DFT results

Crystal & System & Theory & Remark & Thermochemical threshold energy at 0 K [eV] \\
\hline
gas-phase dissociative electron attachment e⁻ + CuCl(NCMe) → Cu(NCMe)⁻ (as loosely held pieces) + Cl & NCMe: acetonitrile & B2GP-PLYP-D3(BJ)//ωB97X-D3(BJ) & not checked against measurements & 4.01 \\
the gas-phase dissociative ionization e⁻ + GeMeCl2 → GeCl2 + CH3⁺ + 2 e⁻ & - & ωB97M-V//ωB97X-D3(BJ) & not checked against measurements & 10.95 \\
dissociative electron attachment to gas-phase Ru(CO)(PF3) forming PF3⁻ and Ru(CO) & - & PBE0-D3(BJ)//ωB97X-D3(BJ) & not checked against measurements; a ground state's spin is unsure & 1.88 \\
the gas-phase dissociative electron attachment e⁻ + RuCl2(CO)2 → RuCl2(CO)⁻ + CO & - & B2GP-PLYP-D3(BJ)//ωB97X-D3(BJ) & not checked against measurements & -1.54 \\
gas-phase dissociative ionization e⁻ + ZnMe(OEt) → ZnMe⁺ + OEt + 2 e⁻ & - & r2SCAN-D4//ωB97X-D3(BJ) & not checked against measurements; a structure keeps a stray imaginary mode & 10.97 \\
gas-phase dissociative electron attachment e⁻ + BMeF → BMe + F⁻ & - & ωB97M-V//ωB97X-D3(BJ) & not checked against measurements & 2.54 \\
gas-phase dissociative ionization e⁻ + Se(NH2)(NEtMe) → Se(NH2)⁺ + NEtMe + 2 e⁻ & - & ωB97M-V//ωB97X-D3(BJ) & not checked against measurements; spin-contaminated & 10.42 \\
gas-phase dissociative electron attachment e⁻ + GeMe(NH2)3 → GeMe(NH2)2 + NH2⁻ & - & r2SCAN-D4//ωB97X-D3(BJ) & not checked against measurements & 2.93 \\
gas-phase ion-pair formation e⁻ + Hmmp → mmp⁺ (rearranged) + H⁻ + e⁻ & parent molecule: 1-methoxy-2-methyl-2-propanol, mmp: 1-methoxy-2-methyl-2-propoxyl radical & B2GP-PLYP-D3(BJ)//ωB97X-D3(BJ) & not checked against measurements & 9.40 \\
PO + F⁺ + 2e⁻ channel in the electron ionization of gas-phase POF & - & CCSD(T)//ωB97X-D3(BJ) & not checked against measurements & 22.91 \\
dissociative electron attachment to gas-phase MoO2Cl(OH) yielding MoO2(OH)⁻ + Cl & - & B2GP-PLYP-D3(BJ)//ωB97X-D3(BJ) & not checked against measurements & 2.60 \\
the gas-phase ion-pair formation e⁻ + SiCl3(SH) → SiCl2(SH)⁺ + Cl⁻ + e⁻ & - & r2SCAN-D4//ωB97X-D3(BJ) & not checked against measurements & 8.41 \\